{"formula": "PtHgCl6", "sg": "C2/m, no. 12", "case": "[001] axis strained uniaxially by -1.5%", "xc": "rVV10", "energy relative to the unstrained cell [meV/atom]": 0.472, "uniaxial stress, positive in tension [GPa]": -0.405}
{"formula": "LT-PtTiGe", "case": "under uniaxial strain of +2% in the [001] direction, other dimensions fixed", "xc": "WC", "energy relative to the unstrained cell [meV/atom]": 4.524, "uniaxial stress, positive in tension [GPa]": 4.030}
{"formula": "ordered Mg0.5Zn0.5Se", "sg": "R3m, no. 160", "case": "-1.5% equibiaxial strain in (0001)", "xc": "optPBE-vdW", "energy relative to the unstrained cell [meV/atom]": 3.631, "mean in-plane stress, positive in tension [GPa]": -1.502}
{"formula": "ordered CdSnAs0.5Sb1.5", "sg": "C2, no. 5", "case": "under uniaxial strain of +3% in the [100] direction, other dimensions fixed", "xc": "DFT (PBEsol)", "energy relative to the unstrained cell [meV/atom]": 6.085, "uniaxial stress, positive in tension [GPa]": 1.964}